Computed values

- zinc-blende ZnS (F-43m), +1% uniaxial strain along [111]: Stillinger-Weber (force field) strain energy 0.389 meV per atom, tension-positive uniaxial stress 0.512 GPa